Computed values

- Zr2PtSiGe [I4/m]: N12 calculated bandgap 0.00 eV